First-principles data

Crystal & Symmetry & Theory & Formation energy from the elements [eV/atom] & experiment \\
\hline
C1 Cl3 N1 & Pnma, orthorhombic & r²SCAN+D4 & 0.04 & - \\
Hf2 O13 Si2 Ta2 & C2, monoclinic & GGA-PBE & -2.94 & - \\
Hf1 K2 O9 Zr3 & P2₁/m, monoclinic & r²SCAN & -3.32 & - \\
F3 Na1 Pd1 & Cmcm, orthorhombic & GGA-PBE & -1.82 & - \\
TiNb2Au & Ama2 & r²SCAN & -0.25 & - \\
Ag1 Bi2 Cl1 S3 & P2₁/m, monoclinic & GGA-PBE & -0.43 & - \\
Cu2 Mg1 S2 & I4̄2d, tetragonal & HSE06 & -0.75 & - \\
Fe3 H1 O5 & Cm, monoclinic & r²SCAN & -1.49 & - \\
Au1 K2 & I4/mmm, tetragonal & GGA-PBE & -0.21 & - \\
Ni2ZnGe & Fm-3m & r²SCAN & -0.21 & - \\
Mg1 Mn1 O6 Re1 Tc1 & P1, triclinic & r²SCAN+U & -2.02 & - \\
orthorhombic SnS & Pnma, orthorhombic & r²SCAN & -0.49 & formation enthalpy = -100 kJ/mol (298 K) \\
Ta2ReN2 & I4/mmm & r²SCAN & -1.00 & - \\
Cl3 Cu2 O4 Tc1 & C2, monoclinic & r²SCAN & -1.00 & - \\
Li2Th3Sb2O4 & I4/mmm & GGA-PBEsol & -2.52 & - \\
As2 Ca2 Cr1 & Ibam, orthorhombic & r²SCAN & -1.00 & - \\
Lu2 S3 & Fddd, orthorhombic & GGA-PBE & -2.03 & - \\
F6 Pb1 Th1 & P31c, trigonal & r²SCAN+rVV10 & -3.73 & - \\
KNaCa3Sn2 & R3m & r²SCAN & -0.52 & - \\
VTcI6 & P42/m & r²SCAN+rVV10 & -0.45 & - \\
ScMnAl & Imma & r²SCAN & -0.40 & - \\
I2 Mg1 O6 & P2₁, monoclinic & PBE0 & -0.85 & - \\
PbMnO3 & R-3 & r²SCAN+U+rVV10 & -1.68 & - \\
Ga2 Ge1 N4 Zn1 & P4̄2m, tetragonal & r²SCANh & -0.48 & - \\
Ca2 Si3 & P3m1, trigonal & r²SCAN & -0.23 & - \\
Mn1 Se1 & P6̄m2, hexagonal & GGA-PBE & -0.26 & Mn1 Se1 (Fm-3m): formation enthalpy = -172 kJ/mol \\
Ir6 Mn6 Re1 & I4/mmm, tetragonal & r²SCAN & -0.41 & - \\
Al2 Au2 Cs1 & I4/mmm, tetragonal & GGA-PBE & -0.29 & - \\
Ca1 Cu4 Ga1 & P6̄m2, hexagonal & r²SCAN & -0.21 & - \\
Ca1 Cs2 Te2 & Ibam, orthorhombic & r²SCAN & -1.50 & - \\
B4 Os5 W2 & R3̄m, rhombohedral & GGA-PBE & -0.14 & - \\
Bi2 H1 Li1 O6 & P1, triclinic & r²SCAN+rVV10 & -1.10 & - \\